Calculations on a Ga atom (bonded to 4 O; 2.47 Å from the defect) at interstitial H (charge +1; as a hydroxyl; nearest metals Ga at 2.4 Å, Ga at 2.5 Å, In at 2.5 Å, Ga at 2.7 Å and Ga at 3.3 Å) in a-InGaO (In:Ga = 1:5) with LAK on r²SCAN geometries (remark: such values missed their lab check; a learned potential made the glass) yield a quadrupole coupling C_Q of ⁷¹Ga of 12.1 MHz.

Calculations on the Hf_Si–O_i center in β-Si3N4 (net spin 1 μB at charge -1 and 0 μB at charge -2, in a metastable form at charge -1) with HISS (remark: one charge is never the lowest (negative U)) yield a mass-weighted displacement ΔQ between the charge states (-1/-2) of 1.33 amu^½ Å and a largest displacement of an atom between the charge states (-1/-2) of 0.12 Å.

With ωB97X-D3(BJ), we obtain for the gas-phase insertion reaction of SiHCl with WBr5 giving W(SiHBrCl)Br4 a W-Br distance (reacting bond in the first reactant) of 2.39 Å, a W-Br Mayer bond order (reacting bond in the first reactant) of 1.20 and a Hirshfeld charge on the W in the first reactant of 0.39 e.

Calculations on the aqueous cleavage of the In-O bond of In(OH)2(H2O)-OIn(OH)2(H2O) (a cluster model of In2O3) by NH2OH (by its O) (3 further explicit waters, etchant at 1 mol/L, a path on which the metal first binds the new group) with LC-ωPBE-D3(BJ)/SMD//B3LYP-D4 (remark: this method missed its lab check; includes the metal's uptake of water; the metal may hold too few waters; forms with a further bridge, which can be much lower, were left out) yield a Gibbs energy of the reactant complex relative to the separated reactants (25 °C) of -35.6 kJ/mol, a Gibbs energy of the first transition state relative to the separated reactants (In-N forms, 25 °C) of -21.8 kJ/mol, a Gibbs energy of the first intermediate relative to the separated reactants (with the bond whole and a new group other than water on the metal, 25 °C) of -62.4 kJ/mol, a Gibbs energy of the second transition state relative to the separated reactants (In-O forms and In-N breaks, 25 °C) of -12.7 kJ/mol, a Gibbs energy of the second intermediate relative to the separated reactants (with the bond whole and a new group other than water on the metal, 25 °C) of -43.3 kJ/mol and a Gibbs energy of the product complex relative to the separated reactants (25 °C) of -22.9 kJ/mol.

Calculations on Ru substituting for Ni at the coincidence interface of NiAl(110) with two sheets of graphene (most stable site, one solute atom per 1.04 nm², matched at 9:20 surface cells, rotated by 30°, graphene strained by 0.8% and -1.2%) with r²SCAN+rVV10 (remark: an idealized interface, with no sites tried inside the graphene) yield a shortest Ru-Al distance from the solute of 2.50 Å, a shortest Ru-Ni distance from the solute of 2.82 Å, a Bader charge of the Ru solute of -2.92 e and a Voronoi volume of the Ru solute of 12.2 Å³.

Calculations on the exchange reaction In(CH3)3(g) + BBr3(g) → In(CH3)2Br(g) + BBr2CH3(g) with transition-state theory with Eckart tunneling on ωB97M-V//ωB97X-D3(BJ) (remark: not checked against measurements) yield a log10 of the rate constant in cm³ molecule⁻¹ s⁻¹ (100 °C, high-pressure limit) of -18.0, a log10 of the rate constant in cm³ molecule⁻¹ s⁻¹ (200 °C, high-pressure limit) of -17.4, a log10 of the rate constant in cm³ molecule⁻¹ s⁻¹ (300 °C, high-pressure limit) of -17.1 and a log10 of the rate constant in cm³ molecule⁻¹ s⁻¹ (400 °C, high-pressure limit) of -16.8.

With r²SCAN+rVV10, we obtain for polar orthorhombic (Pca21) HfO2 with Al on 3.12% of the cation sites and H on 1.56% of the anion sites (stress-free, one quasi-random Hf31AlO63H cell) (remark: not checked against measurements) a mean optical permittivity of 4.71.

Calculations on gaseous PBr2 (name: phosphorus dibromide) with G0W0@ωB97X-D3(BJ)//ωB97X-D3(BJ) (remark: not checked against measurements) yield a binding energy of occupied level 1 (counted from the highest, with levels of like energy grouped) of 8.8 eV, a binding energy of occupied level 2 (counted from the highest, with levels of like energy grouped) of 10.7 eV, a binding energy of occupied level 3 (counted from the highest, with levels of like energy grouped) of 10.9 eV, a binding energy of occupied level 4 (counted from the highest, with levels of like energy grouped) of 11.5 eV, a binding energy of occupied level 5 (counted from the highest, with levels of like energy grouped) of 12.1 eV and a binding energy of occupied level 6 (counted from the highest, with levels of like energy grouped) of 12.9 eV.

With r2SCAN, we obtain for anatase TiO2 (I41/amd) with H on 1.56% of the O sites (9.1×10²⁰ cm⁻³) (periodic array of neutral dopants, at the undoped r2SCAN lattice, no spin-orbit coupling) (remark: the same calculation in HSE06 missed its lab check) a theoretical change in the band gap on doping (between the host-like band edges) of 0.087 eV.

With PBEsol on HSE06 geometries, we obtain for Li on Ga's site next to N on O's site in beta-Ga2O3 (C2/m) (charge +2, spin 1/2, on the Ga site with 4 O at a mean 1.84 Å and the O site with 3 Ga at a mean 1.87 Å, about C1 symmetry, nucleus: Ga with 4 O at 1.83 to 1.88 Å, 5.49 Å from the atom with the most spin) (remark: the isotropic part lacks core polarization) an isotropic ⁶⁹Ga hyperfine coupling a of 12.8 MHz and an axial ⁶⁹Ga hyperfine coupling b (A∥ = a + 2b) of 0.71 MHz.

With ωB97M-V/C-PCM//B3LYP-D4 with no outer waters, we obtain for the aqueous equilibrium [Ni(C2H4NO2)2(H2O)2] + C2H4NO2⁻ ⇌ [Ni(C2H4NO2)3]⁻ + 2 H2O (ligand, in any protonation state: glycinate) (remark: the same calculation in ωB97M-V/SMD missed its lab check) a log10 of the binding constant at 25 °C of 11.0.

Calculations on the reaction HiPr-amd* → iPr-amd* + H* on Al-terminated NiAl(100) (HiPr-amd: N,N'-diisopropylacetamidine, iPr-amd: N,N'-diisopropylacetamidinate) with RPBE//rev-vdW-DF2 yield an activation barrier from the adsorbed reactant of 1.09 eV and an energy of the transition state relative to the gas-phase reactant of 0.32 eV.